Compound	Space group	System	Method	Remark	Upper cutoff frequency for 50% of the cumulative phonon thermal conductivity [THz]	Λph at 50% cumulative κph [nm]
4H-silicon carbide	-	point defect Ge_Si, 4H, Si h-site, charge state 0, defect density 1e20 cm-3, 300 K, BTE-RTA	r2SCAN + T-matrix and Boltzmann transport	this method missed its lab check	3.1	1200
carbon	#227	point defect I_C, charge state +1, free-carrier scattering neglected, defect concentration 1 × 10²⁰ cm⁻³, T = 300 K, RTA	HSE06 (partly with r2SCAN force constants) + T-matrix and Boltzmann transport	the same calculation in r2SCAN missed its lab check on dopants that give free carriers; from a small supercell, whose images affect the defect strongly; the force constants are rough	11	120
monoclinic HfO2	P21/c	vacancy on O's site, fourfold O site, neutral, 1e20 defects/cm³, 300 K, relaxation-time approximation	PBEsol (partly with r2SCAN force constants) + T-matrix and Boltzmann transport	the same calculation in r2SCAN missed its lab check; the host's anharmonic force constants fit less well than usual; a lower structure may have been missed; this charge state may not be the stable one	2.2	41
bixbyite indium(III) oxide	#206	point defect Cu_In, In position of site symmetry S6, defect charge +2, defect density 1E20/cm³, 300 K, BTE-RTA, electron-phonon scattering not included	r2SCAN + T-matrix and Boltzmann transport	this method missed its lab check on dopants that give free carriers; the defect's scattering is probably a little low; sensitive to a small gap between the defect's levels	1.5	130
gallium phosphide	-	point defect Ge_P, charge state -1, free-carrier scattering neglected, defect concentration 1 × 10²⁰ cm⁻³, T = 300 K, RTA	PBEsol (partly with r2SCAN force constants) + T-matrix and Boltzmann transport	the same calculation in r2SCAN missed its lab check on dopants that give free carriers; the defect's scattering is probably a little low	1.6	570
zincblende Ge0.5Si0.5	#216	point defect Pd_Ge, chemically ordered cell with 1 × 10²⁰ neutral defects per cm³, at 300 K within the relaxation time approximation	r2SCAN + T-matrix and Boltzmann transport	this method missed its lab check; rough, as its electronic state depends on the k-points; the real, disordered material conducts heat much less well; rough, as an atom is too loosely held to be harmonic	3.3	35
baddeleyite (zirconium dioxide)	-	point defect F_O, 3-fold O site, q = +1, 1e20 cm⁻³ defects, no phonon-carrier scattering, relaxation time approximation at 300 K	HSE06 (partly with r2SCAN force constants) + T-matrix and Boltzmann transport	the same calculation in r2SCAN missed its lab check on dopants that give free carriers; the defect's scattering is probably a little low; the host's anharmonic force constants fit less well than usual	2.8	32
wurtzite ZnO	P63mc	F on O's site, charge +1, no free-carrier scattering, 1e20 defects/cm³, 300 K, relaxation-time approximation	PBEsol (partly with r2SCAN force constants) + T-matrix and Boltzmann transport	the same calculation in r2SCAN missed its lab check on dopants that give free carriers; the defect's scattering is probably a little low	1.9	150
aluminum arsenide	-	point defect W_Al, defect density 1e20 cm-3, +1 charge state, 2 unpaired spins, 300 K, BTE-RTA, electron-phonon scattering not included	PBEsol (partly with r2SCAN force constants) + T-matrix and Boltzmann transport	the same calculation in r2SCAN missed its lab check on dopants that give free carriers; the defect's scattering is probably a little low; leaves out scattering by the defect's spin or reorientation	2.1	87
α-aluminum oxide	-	point defect Pt_Al, charge state +1, free-carrier scattering neglected, defect concentration 1 × 10²⁰ cm⁻³, T = 300 K, RTA	r2SCAN + T-matrix and Boltzmann transport	this method missed its lab check on dopants that give free carriers; the defect's scattering is probably a little low	4.8	26
indium gallium zinc oxide	#160	point defect H_i, ordered host, 1×10²⁰ defects per cm³ in charge state +1, at 300 K, within the RTA, excluding free-carrier scattering	PBEsol (partly with r2SCAN force constants) + T-matrix and Boltzmann transport	the same calculation in r2SCAN missed its lab check on dopants that give free carriers; the defect's scattering is probably a little low; the real, disordered material conducts heat much less well; rough, as an atom is too loosely held to be harmonic	1.3	220
gallium arsenide	-	point defect Mn_Ga, defect density 1e20 cm-3, -1 charge state, 5 unpaired spins, 300 K, BTE-RTA, electron-phonon scattering not included	PBEsol (partly with r2SCAN force constants) + T-matrix and Boltzmann transport	the same calculation in r2SCAN missed its lab check on dopants that give free carriers; the defect's scattering is probably a little low; leaves out scattering by the defect's spin or reorientation	1.4	200